When BInN5Sc3 [I4mm] is calculated with PET-OMAD-S (machine-learned potential), the lowest optical-branch frequency at the BZ center (negative for an imaginary mode) is -598.0 cm^-1.

When α-As is calculated with SevenNet-l3i5+D3(BJ) (machine-learned potential), the lowest optical-branch frequency at the BZ center (negative for an imaginary mode) is 170.3 cm^-1.

When Fe3Ni3Pt2 [P4mm] is calculated with EAM (force field), the lowest optical-branch frequency at the BZ center (negative for an imaginary mode) is 92.10 cm^-1.

When wurtzite InN [P63mc] (-0.75% biaxial strain in the (0001) plane) is calculated with PET-OMat-S+D3(BJ) (machine-learned potential), the lowest optical-branch frequency at the BZ center (negative for an imaginary mode) is 83.47 cm^-1.

We ran PET-OMAD-S (machine-learned potential) on Se3W [P4/nmm] and found that its lowest optical-branch frequency at the BZ center (negative for an imaginary mode) is -56.74 cm^-1.

We ran DFT (PBEsol) on Ga2AlAs3 [Imm2] (-0.8% uniaxial strain along [010]) and found that its lowest optical-branch frequency at the BZ center (negative for an imaginary mode) is 73.65 cm^-1.

We ran DFT-LDA on AsI3 [R-3] (under an applied pressure of 1 GPa) and found that its lowest optical-branch frequency at the BZ center (negative for an imaginary mode) is 47.30 cm^-1.

When an ultrathin sheet of PbS is calculated with DFT (PBE), the lowest optical-branch frequency at the BZ center (negative for an imaginary mode) is 27.07 cm^-1.